BuSH adsorbed on bare Ir(111), coverage 0.98 per nm², intact by rev-vdW-DF2 -> shortest bond from adsorbate S to surface Ir 2.34 angstrom